Compound, Space group, Theory, Result
TiTaN, P3m1, PBEsol with spin–orbit coupling, Drude plasma energy 3.0 eV; Fermi-surface rms of the electron group velocity 0.41 ×10⁶ m/s; Allen–Dynes logarithmically averaged phonon energy 25 meV; Allen–Dynes root-mean-square phonon frequency ω_2 38 meV; Eliashberg function moment 2∫ω α²F(ω) dω 290 meV²; median phonon energy weighted by α²F(ω)/ω 23 meV
HfRuIrIn, F-43m, PBEsol with spin–orbit coupling, Drude plasma energy 1.7 eV; Fermi-surface rms of the electron group velocity 0.41 ×10⁶ m/s; Allen–Dynes logarithmically averaged phonon energy 15 meV; Allen–Dynes root-mean-square phonon frequency ω_2 19 meV; Eliashberg function moment 2∫ω α²F(ω) dω 13 meV²; median phonon energy weighted by α²F(ω)/ω 18 meV
Ca3Pd2, R-3, r²SCAN, Drude plasma energy 2.7 eV; Fermi-surface rms of the electron group velocity 0.44 ×10⁶ m/s; Allen–Dynes logarithmically averaged phonon energy 11 meV; Allen–Dynes root-mean-square phonon frequency ω_2 14 meV; Eliashberg function moment 2∫ω α²F(ω) dω 28 meV²; median phonon energy weighted by α²F(ω)/ω 10 meV
LaY5In6, Immm, r²SCAN, ω_p (E ∥ a) 3.6 eV; b-axis plasma energy 3.1 eV; plasma energy along the c axis 3.3 eV
Ti2Ta2In, I4/mmm, r²SCAN, Drude plasma energy 4.5 eV; Fermi-surface rms of the electron group velocity 0.39 ×10⁶ m/s; spin-summed Fermi-level DOS 0.90 per eV per atom; λ_ep 0.53; λ_tr 0.55; phonon energy at 50% of the integrated transport EPC strength λ_tr 15 meV
Mg3RhAu2In3, P-62m, r²SCAN, Drude plasma energy 5.1 eV; Fermi-surface rms of the electron group velocity 0.85 ×10⁶ m/s; spin-summed Fermi-level DOS 0.26 per eV per atom; λ_ep 0.32; λ_tr 0.32; phonon energy at 50% of the integrated transport EPC strength λ_tr 8.2 meV
Hf2Si, I4/mcm, PBEsol with spin–orbit coupling, Drude plasma energy 3.5 eV; Fermi-surface rms of the electron group velocity 0.44 ×10⁶ m/s; Allen–Dynes logarithmically averaged phonon energy 16 meV; Allen–Dynes root-mean-square phonon frequency ω_2 20 meV; Eliashberg function moment 2∫ω α²F(ω) dω 100 meV²; median phonon energy weighted by α²F(ω)/ω 15 meV
V2C, P-3m1, r²SCAN, Drude plasma energy 2.7 eV; Fermi-surface rms of the electron group velocity 0.31 ×10⁶ m/s; spin-summed Fermi-level DOS 0.32 per eV per atom; λ_ep 0.18; λ_tr 0.18; phonon energy at 50% of the integrated transport EPC strength λ_tr 32 meV
YAu2, I4/mmm, PBEsol with spin–orbit coupling, Drude plasma energy 4.7 eV; Fermi-surface rms of the electron group velocity 0.69 ×10⁶ m/s; Allen–Dynes logarithmically averaged phonon energy 9.7 meV; Allen–Dynes root-mean-square phonon frequency ω_2 13 meV; Eliashberg function moment 2∫ω α²F(ω) dω 35 meV²; median phonon energy weighted by α²F(ω)/ω 8.7 meV
ullmannite-type PdSbSe, -, PBEsol with spin–orbit coupling, Drude plasma energy 3.2 eV; Fermi-surface rms of the electron group velocity 0.43 ×10⁶ m/s; spin-summed Fermi-level DOS 0.45 per eV per atom; λ_ep 0.37; λ_tr 0.36; phonon energy at 50% of the integrated transport EPC strength λ_tr 13 meV
Pd3S, Cmcm, r²SCAN, ω_p (E ∥ a) 3.6 eV; b-axis plasma energy 2.1 eV; plasma energy along the c axis 2.4 eV
La2Rh3Si5, Ibam, r²SCAN, Drude plasma energy 2.6 eV; Fermi-surface rms of the electron group velocity 0.31 ×10⁶ m/s; spin-summed Fermi-level DOS 0.45 per eV per atom; λ_ep 0.65; λ_tr 0.70; phonon energy at 50% of the integrated transport EPC strength λ_tr 15 meV